Q: What does TASK give for Ga vacancy near the pseudomorphic Al₀.₂₅Ga₀.₇₅N/GaN(0001) interface (3.6 Å into the GaN from interface 1, the Ga face, (0001), of GaN against Al0.25Ga0.75N, at a site bonded to 4 N) (remark: one site in one model; one charge is only metastable; the defect moves or rebonds away from this site; includes a wider rearrangement of the stack; the same calculation in HSE06 missed its lab check)?
A: The transition level above valence band of GaN (+4/+3) is -0.62 eV.

Q: What does HISS give for near-interface V_N, SiO₂ on the polar faces of GaN (5.9 Å into the GaN from interface 2, the N face, (000-1), of GaN against SiO2) (remark: one site in one model; a metastable level in HSE06; the same calculation in HSE06 missed its lab check)?
A: The transition level above valence band of GaN (+2/+1) is 0.76 eV.

Task: estimate the HSE result for vacant O site near the boundary between HfO₂ and GaN(0001) (3.3 Å into the amorphous HfO2 from interface 1, the Ga face, (0001), of GaN against HfO2, at a site bonded to 4 Hf) (remark: one site in one model; one charge is only metastable; the glass itself may hold the carrier; not converged with the cell's size; this method missed its lab check).
Answer: transition level above valence band of GaN (0/-1) 3.94 eV, transition level below conduction band of GaN (0/-1) -0.73 eV, transition level above valence band of amorphous HfO2 (0/-1) 4.83 eV, transition level below conduction band of amorphous HfO2 (0/-1) 0.73 eV, transition level above valence band of GaN (-1/-2) 3.58 eV and transition level below conduction band of GaN (-1/-2) -0.37 eV

Task: estimate the TASK result for a Ga-site vacancy close to the Al₂SiO₅/GaN(0001) interface (1.5 Å into the GaN from interface 2, the N face, (000-1), of GaN against Al2SiO5, at a site bonded to 4 N) (remark: one site in one model; the defect moves or rebonds away from this site; includes a wider rearrangement of the stack; not converged with the cell's size; the same calculation in HSE06 missed its lab check).
Answer: transition level above valence band of GaN (+3/+2) 0.84 eV

Task: estimate the r²SCAN result for a Ga vacancy with added H near the interface of Al₂O₃ on GaN(0001) (3.4 Å into the GaN from interface 1, the Ga face, (0001), of GaN against Al2O3) (remark: one site in one model; a metastable level in HSE06; the defect moves or rebonds away from this site; includes a wider rearrangement of the stack; the same calculation in HSE06 missed its lab check).
Answer: transition level above valence band of GaN (+3/+2) 1.13 eV and transition level above valence band of GaN (+2/+1) 1.61 eV

Q: What does HISS give for a missing nitrogen atom with 2 added hydrogen atoms near the interface of Si₃N₄ with the polar faces of GaN (6.0 Å into the GaN from interface 2, the N face, (000-1), of GaN against Si3N4) (remark: one site in one model; a metastable level in HSE06; its depth differs with its charge; the same calculation in HSE06 missed its lab check)?
A: The transition level above valence band of GaN (+3/+2) is 2.79 eV and the transition level above valence band of GaN (+2/+1) is 1.50 eV.

Task: estimate the HISS result for an N vacancy near the interface of pseudomorphic Al₀.₅Ga₀.₅N on GaN(0001) (6.1 Å into the Al0.5Ga0.5N from interface 1, the Ga face, (0001), of GaN against Al0.5Ga0.5N, at a site bonded to 2 Al + 2 Ga) (remark: one site in one model; the same calculation in HSE06 missed its lab check).
Answer: transition level above valence band of GaN (+3/+1) 0.99 eV and transition level above valence band of GaN (+1/0) 3.80 eV